Calculated properties

According to SCAN+rVV10, Zr3Pt in Pm-3n, #223 (remark: doubtful: the average over energy may be far from the value at the Fermi level itself, and can even change the other way) has a density of states within about 0.2 eV of the Fermi level of 1.072 states/eV per atom.
According to r2SCAN meta-GGA, Ge2HfO4 in P42/mbc, #135 (remark: doubtful) has a hole mass (harmonic mean over directions) of 1.851 m_e.
According to r2SCAN+D3(BJ), YCuSi in Cmcm, #63 has a density of states within about 0.4 eV of the Fermi level of 0.394 states/eV per atom.
According to HSE06 hybrid DFT, YCo2P2 in I4/mmm (-2.4% biaxial strain in the (100) plane) has a calculated band gap of 0.00 eV.
At the PET-OMAD-S (machine-learned potential) level, BaMgTe2 in Pnma, #62 shows a mean lattice thermal conductivity at 300 K of 0.804 W/(m K) and a mean lattice thermal conductivity at 300 K with a single isotope of each element of 0.815 W/(m K).
According to PET-OMAD-S (machine-learned potential), scheelite-type ScVO4 in I41/a has a mean lattice thermal conductivity at 300 K of 4.918 W/(m K), a lattice thermal conductivity across the c axis at 300 K of 5.627 W/(m K), a lattice thermal conductivity along the c axis at 300 K of 3.499 W/(m K) and a mean lattice thermal conductivity at 300 K with a single isotope of each element of 4.920 W/(m K).
According to EAM (force field), Ta3TiMo2 in P4/mmm, #123 has a bulk modulus of 188 GPa.
According to r2SCAN meta-GGA, Sc5Nb2O12 in C2/m, #12 (-1% biaxial strain in the (100) plane) has a lattice constant a of 11.73 Å, a lattice constant b of 5.565 Å, a lattice constant c of 6.967 Å, a density of 4.603 g/cm³, a mean distance to the nearest neighbour of 2.040 Å and a shortest distance from Sc to its first shell of neighbours of 2.042 Å.
According to DFT (PBEsol), Mg2Cd4S3Se3 in P3m1, #156 (at 1.5 GPa) (remark: without LO-TO splitting) has a highest zone-center phonon of 371 cm-1.
According to r2SCAN+SOC, RbRaF6 in Pm-3 (+2% uniaxial strain along [001]) has a density of states within about 0.2 eV of the Fermi level of 1.324 states/eV per atom, an energy relative to the unstrained cell of 0.314 meV/atom and a uniaxial stress, positive in tension of 0.197 GPa.
According to MN12-L, K3Ta2BiO9 in P-3m1, #164 (+2.25% biaxial strain in the (0001) plane) has a calculated band gap of 1.99 eV.
At the DFT (PBEsol) level, cubic Hf3N4 in I-43d, #220 (+3% uniaxial strain along [110], other dimensions held) (remark: doubtful) shows a mean electronic relative permittivity of 11.52 and a long-wavelength refractive index (mean over directions) of 3.395.
According to optB88-vdW, A15 Zr3Sn has a calculated band gap of 0.00 eV. Measurements on Zr3Sn (Pm-3n) find a band gap of 0 eV (A15, a metal, no gap).
According to HSE06 hybrid DFT, SrNi2In2 in I4/mmm, #139 has an elastic constant C33 of 92.44 GPa, an elastic constant C44 of 29.09 GPa, a Poisson's ratio (Hill average) of 0.347, a longitudinal speed of sound in a polycrystal of 3.822 km/s, a transverse speed of sound in a polycrystal of 1.848 km/s and an elastic Debye temperature of 224.1 K.
At the r2SCAN meta-GGA level, Sn4Ge2Si3C3 in Cm, #8 shows a density of states within about 0.4 eV of the Fermi level of 0.154 states/eV per atom, a highest zone-centre vibration of the computed cell of 597.3 cm⁻¹ and an energy of mixing from Ge2SiC and Sn2SiC in the P3m1 structure of 10.91 meV/atom.
At the DFT (PBEsol) level, RuCo2Ni2 in R-3m, #166 shows a bulk modulus of 251 GPa.